Simulation summary

compound  space group  system  functional  remark  result
Ba2Pd6GaAs  R-3m  -0.5% uniaxial deformation along [0001]  MACE-MPA-0 (machine-learned potential)  -  energy relative to the unstrained cell 0.070 meV/atom; uniaxial stress, positive in tension -0.199 GPa
Sc4SbTe4  C2/m  +2% uniaxial strain along [001]  PET-OMAD-S (machine-learned potential)  -  energy relative to the unstrained cell 1.645 meV/atom; uniaxial stress, positive in tension 1.045 GPa
Hf3PtS2Se6  P2/m  +1% uniaxial strain along [010], other dimensions held  rev-vdW-DF2  -  energy relative to the unstrained cell 0.906 meV/atom; uniaxial stress, positive in tension 1.318 GPa
Ag5Cu3  I4mm  -3% uniaxial strain along [100], other dimensions held  PET-OMAD-S (machine-learned potential)  -  energy relative to the unstrained cell 7.359 meV/atom; uniaxial stress, positive in tension -5.404 GPa
CdZnO2  P3m1  -0.5% uniaxial deformation along [1-100]  MACE-MPA-0 (machine-learned potential)  -  energy relative to the unstrained cell 0.089 meV/atom; uniaxial stress, positive in tension -0.399 GPa
WTeO6  Cmmm  (100) biaxial strain, ε = +0.8%  PBEsol  -  energy relative to the unstrained cell 2.481 meV/atom; mean in-plane stress, positive in tension 3.602 GPa
C14H18Br2At2N2  P-1  [100] axis strained by +1.5%, remaining dimensions unchanged  PET-MAD-S 1.6 (machine-learned potential)  -  energy relative to the unstrained cell 0.093 meV/atom; uniaxial stress, positive in tension 0.087 GPa
ZrW2MoSe3S5  Pm  [100] axis strained by +1%, remaining dimensions unchanged  GFN1-xTB (tight binding)  doubtful: it relaxed to a cell whose proportions differ from the given one's by over 8%  energy relative to the unstrained cell 0.692 meV/atom; uniaxial stress, positive in tension 1.284 GPa
CrV3P4  Pm  -2% biaxial strain in the (001) plane  PBEsol  -  energy relative to the unstrained cell 10.50 meV/atom; mean in-plane stress, positive in tension -6.820 GPa
C5H13N3O3  P-1  (001) biaxial strain, ε = -2%  r²SCAN+D3(BJ)  -  energy relative to the unstrained cell 1.075 meV/atom; mean in-plane stress, positive in tension -0.939 GPa
Bi2Si3O9  P6_3/m  +2.4% uniaxial deformation along [1-100]  PET-OMAD-S (machine-learned potential)  -  energy relative to the unstrained cell 2.707 meV/atom; uniaxial stress, positive in tension 2.602 GPa
Pb5S2SeTe2  I4mm  (110) biaxial strain, ε = +2.4%  LAK  -  energy relative to the unstrained cell 8.633 meV/atom; mean in-plane stress, positive in tension 1.611 GPa
Ti2NbWC3  Cm  (001) biaxial strain, ε = +2.4%  r2SCAN  -  energy relative to the unstrained cell 17.57 meV/atom; mean in-plane stress, positive in tension 9.945 GPa
SrS3 (strontium trisulfide)  Aea2  (001) biaxial strain, ε = +2.4%  SevenNet-l3i5 (machine-learned potential)  doubtful: it relaxed to a cell whose proportions differ from the given one's by over 8%  energy relative to the unstrained cell 4.080 meV/atom; mean in-plane stress, positive in tension 1.047 GPa
Y4HfZr3O14  R-3m  +3% biaxial strain in (0001), no Poisson relaxation  PBEsol  -  energy relative to the unstrained cell 26.64 meV/atom; mean in-plane stress, positive in tension 10.52 GPa
Nb3MoRu2  P4/mmm  +0.75% uniaxial deformation along [001]  PBEsol  -  energy relative to the unstrained cell 0.650 meV/atom; uniaxial stress, positive in tension 2.065 GPa